DFT results

## CH3C(CH2)NH2 adsorbed on Al-terminated NiAl(100)
rev-vdW-DF2 results
shortest bond from adsorbate C to surface Al: 2.04 Å
shortest bond from adsorbate N to surface Al: 2.03 Å
longest C-C bond length within the adsorbate: 1.55 Å
C-N bond length within the adsorbate: 1.54 Å

## Al(CH₃)₃F on Al-terminated Al₃Ta(110) with 8.6 C atoms per nm² preadsorbed, 1.4 nm² of surface per periodic cell
rev-vdW-DF2 results
remark: the surface itself rearranges; the layer rearranges into a lower form than its reference; the layer has a lower arrangement that the search missed; may include a further rebuilding of the surface
shortest bond from adsorbate C to surface Al: 2.04 Å
shortest bond from adsorbate F to surface Al: 1.84 Å
longest Al-C bond length within the adsorbate: 2.41 Å
Al-F bond length within the adsorbate: 1.82 Å

## CCHCHCHCHCC adsorbed on Al/Cu-terminated θ-CuAl₂ (101) slab
rev-vdW-DF2 results
shortest bond from adsorbate C to surface Al: 1.96 Å
shortest bond from adsorbate C to surface Cu: 2.12 Å
longest C-C bond length within the adsorbate: 1.42 Å

## adsorbed C2 on CoAl(110) (mixed Al/Co termination, Al precoverage 14.3 nm⁻²), 0.91 nm² of surface per periodic cell
rev-vdW-DF2 results
remark: an adsorbed state may be short-lived
shortest bond from adsorbate C to surface Al: 1.99 Å
C-C bond length within the adsorbate: 1.27 Å